Calculations on tetragonal Th(SO4)(SeO4) [I-4m2] with HSE06 yield a calculated band-gap energy of 5.82 eV.